aqueous [Sb(OH)2(H2O)2]⁺ (seesaw, singlet) was studied in ωB97M-V/SMD//B3LYP-D4 with no outer waters, where its intrinsic atomic orbital partial charge on antimony equals 1.69 e, its mean IAO charge of the hydroxo ligands equals -0.52 e, its mean q_IAO per H₂O ligand equals 0.17 e and its highest IAO charge on any H atom equals 0.442 e.